Li2TiO3 (Immm) by r²SCAN+U → elastic shear modulus 97 GPa, E 235 GPa
beta-GaS (P63/mmc) by r²SCAN → electronic contribution to the dielectric constant from r2SCAN 6.06; vs measured: electronic permittivity 6.7 (hexagonal, in the basal plane)
PtTiO4 (I41md) by r²SCAN → K0 247 GPa
WReB₄ (#25) by r²SCAN → density ρ 12.28 g/cm³, formation energy ΔEcp relative to the most competing phases 43 meV/atom, E_coh 7.08 eV/atom, D(EF) 0.28 per eV per atom
BaCaMgTe₃ (#63) by r²SCAN → net spin moment 0.00 μ_B/atom
Sc3Ge2SbTe8 (Cm) by r²SCAN+rVV10 → wavenumber of the lowest optical phonon at the Γ point 8 1/cm, highest optical phonon frequency for q → 0 including the nonanalytic term 241 1/cm, mean polar phonon frequency 11 1/cm
CaCu₂O₂ (#141) by r²SCAN+U → K0 93 GPa
CuMg₃O₄ (#142) by HSE → frequency ω of the mode with the highest IR intensity at the HSE06 level 374 1/cm, HSE06 integrated intensity of the strongest infrared band 2200 km/mol per formula unit, ΣI_IR/V (all modes, HSE06) 64.34 km/mol per Å³, relative contribution of the most intense peak to the total infrared intensity at the HSE06 level 46 %, frequency of the highest optical mode at Γ calculated with the HSE06 hybrid functional, neglecting LO–TO splitting 627 1/cm
Mg3ZnTi4O12 (R3) by HSE → theoretical bandgap energy 5.04 eV
ZnGaGeN₃ (#4) by r²SCAN → Debye average elastic wave velocity (vm) 4.63 km/s, highest acoustic velocity v_max over all propagation directions 8.03 km/s, minimum sound velocity over all directions 3.81 km/s, polycrystalline acoustic impedance 45.0 MRayl, minimum lattice thermal conductivity at 300 K (Cahill model) 1.35 W m⁻¹ K⁻¹
LiPr2FeO6 (P21/c), (10-1) surface by r²SCAN → specific surface energy 1.21 J m-2
ordered Hf₀.₈Ti₀.₂O (#157) by r²SCAN+U with the gap of HSE06, with independent particles → film extinction coefficient at 365 nm 2.62, film n at 365 nm 2.59
Li₃Hf₃Ta₂Co₅Ge₅ (#5) by r²SCAN+rVV10 → elastic shear modulus 103 GPa, E 256 GPa
ScTi₂B₄C (10-17) surface (#166) by r²SCAN → specific surface energy 3.08 J m-2
AcSeS (201) surface (#62) by r²SCAN → specific surface energy 0.55 J m-2
Hf₅Si₃B (21-30) surface (#193) by GGA-PBEsol → WF 4.43 eV
CuAl3Sb2Te2 (P-4m2) by r²SCAN → net spin moment 0.00 μ_B/atom
ThSn₆Ru₄Te₆ (#148) by GGA-PBEsol → V/N 23.8 Å^3/atom
Hf₂Al₅Si (111) surface (#115) by r²SCAN → WF 4.14 eV
H₈SiBC₄N (#2) by r²SCAN+D4 → V/N 9.7 Å^3/atom
Mg3Zr12N16 (R-3m) by r²SCAN → E_f -1.58 eV/atom
Ti4GeB2N2 (P-6m2) by r²SCAN → ρ(300 K) for 8 nm × 8 nm wire from r2SCAN 28.5 μΩ cm
PbLaSn₂SiP₃S₁₂ (#1) by r²SCAN → K0 26 GPa
SnGe5Si4 (P1) by r²SCAN → κ_lat along the a axis at 300 K from the phonon Boltzmann equation in r2SCAN 25.68 W m⁻¹ K⁻¹, κL along b at 300 K (r2SCAN, phonon BTE) 25.50 W m⁻¹ K⁻¹, r2SCAN BTE lattice thermal conductivity along c at 300 K 26.16 W m⁻¹ K⁻¹, Λ50 at 300 K (phonon BTE, r2SCAN) 661.1 nm, isotropic average of the lattice thermal conductivity tensor at 300 K without isotopic disorder (phonon Boltzmann equation, r2SCAN meta-GGA) 28.22 W m⁻¹ K⁻¹, proportion of heat-carrying phonon scattering due to four-phonon interactions in an r2SCAN BTE calculation at 300 K 5.3 %